DFT results

r²SCAN gives vanadium cobalt boride (VCo3B4) in Pmm2, orthorhombic a total magnetic moment per atom of 0.00 μ_B/atom.